Task: estimate the HSEsol result for Cs5AsS4F2 (space group Cm).
Answer: calculated band gap 3.29 eV

Task: estimate the HSE06 result for ScCrV2O6 (space group R3).
Answer: calculated band gap 2.90 eV

Q: What does an optimally tuned hybrid give for Na3OCl (space group Pm-3m)?
A: The calculated band gap is 5.17 eV.

Task: estimate the HSE06 result for triclinic Bi$_3$AsO$_6$ (space group #2).
Answer: calculated band gap 3.69 eV

Task: estimate the HSE06 result for monoclinic Pt$_2$Br$_3$F$_5$ (space group #4).
Answer: calculated band gap 2.38 eV

Task: estimate the HSE06 result for orthorhombic InMgBO$_4$ (space group #62).
Answer: calculated band gap 5.06 eV

Q: What does HSE06 give for orthorhombic SrSi$_4$O$_9$ (space group #46)?
A: The calculated band gap is 6.40 eV.

In experiments on GaS (P63/mmc), the band gap is 2.5 eV.
Task: estimate the DD-RSH-CAM with spin-orbit coupling result for β-gallium(II) sulfide.
Answer: calculated band gap 3.02 eV